Calculated properties

1. B-substituted polar orthorhombic ZrO2 with B on 12.5% of cation sites and 3.12% of the O sites vacant to compensate it, fully relaxed Zr28B4O62 supercell, one special quasi-random structure: PBEsol (remark: the polar phase is strongly distorted) direction-averaged clamped-strain static permittivity 24.6, clamped static relative permittivity along a (long axis) 20.5, static dielectric constant along b at fixed strain 24.6, polar-axis (c) static dielectric constant, strain-clamped 28.5